Computed values

With PBEsol, we obtain for the (11-20) surface of RuRh2 in P-3m1 (4.0 Å film) an electronic DOS in a window of about ±0.2 eV centered on the Fermi energy of 1.549 states/eV per atom.
With PBEsol, we obtain for the (1 0 0) face of orthorhombic Ga3NAsSb in Imm2 (film thickness 5.6 Å) an electronic DOS in a window of about ±0.2 eV centered on the Fermi energy of 0.246 states/eV per atom.
With SCAN+rVV10, we obtain for the (10-11) surface of Pt3Te2 in R32 (14.1 Å film) an electronic DOS in a window of about ±0.2 eV centered on the Fermi energy of 0.406 states/eV per atom.
With v2-sregTM, we obtain for orthorhombic Zr2HfN in Immm an electronic DOS in a window of about ±0.2 eV centered on the Fermi energy of 0.532 states/eV per atom and a mean Fermi velocity ⟨vF⟩ of 3.768 10⁵ m/s.